ReMnGe2 (No. 26) / r2SCAN / magnetic moment: 0.0 μB/atom
Hf2Al5Ge (P-4m2) / r2SCAN / magnetic moment: 0.0 μB/atom
Ag3SbO3 (No. 162) / r2SCAN+rVV10 / density: 8.06 g/cm³ / cohesive energy: 3.78 eV/atom / states at Fermi level: 0.088 per eV per atom
Cu3Co9O16 (No. 8) / r2SCAN+U / magnetic moment: 0.0 μB/atom
V2O3 (Pbca) / r2SCAN+U / bulk modulus: 217 GPa [experiment: V2O3 (α-Al2O3 type (trigonal), R-3c): bulk modulus = 167.82 GPa (single crystal, 298 K, isothermal, Hill average, ultrasonic pulse)]
MnFeGa2 (No. 59) / r2SCAN / largest atomic moment: 3.35 μB / magnetisation: 0.00 T / size of the spin polarisation at Fermi level: 0.00 % / lead of parallel spins over the best other order: -49 meV per magnetic atom
Ti2ReO6 (No. 14) / r2SCAN / bulk modulus: 218 GPa
Pt4Ge5 (No. 194) / r2SCAN / formation energy: -0.3 eV/atom